According to r2SCAN+rVV10, a surface Mo atom (bonded to 10 Mo, and to 2 C of the adsorbate; level with the adsorbate-free surface's top heavy atom; one of 2 alike) beside reacted C2H4 (split into C2H2 (on Mo) and 2 × H (on Mo)) on bare Mo(110) (coverage 0.89 per nm²) (remark: other products may be lower) has a Mo-Mo bond length (min) of 2.58 Å, a largest bonded Mo–Mo distance of 3.19 Å, a minimum Mo–C bond distance to the adsorbed species of 2.19 Å and a maximum bond length r_max(Mo–C_ads) of 2.23 Å.